With SevenNet-0 (machine-learned potential), we obtain for W2GaC (R3m) a shear modulus (Hill average) of 48.04 GPa, a Young's modulus (Hill average) of 133.3 GPa, an elastic constant C11 of 272.3 GPa, an elastic constant C12 of 146.5 GPa, an elastic constant C13 of 158.1 GPa and an elastic constant C33 of 311.9 GPa.
Calculations on InAsO3 (R3m) with PET-MAD-S 1.6 (machine-learned potential) yield an elastic constant C44 of 15.97 GPa, a Poisson's ratio (Hill average) of 0.374, a longitudinal speed of sound in a polycrystal of 4.920 km/s, a transverse speed of sound in a polycrystal of 2.206 km/s and an elastic Debye temperature of 297.3 K.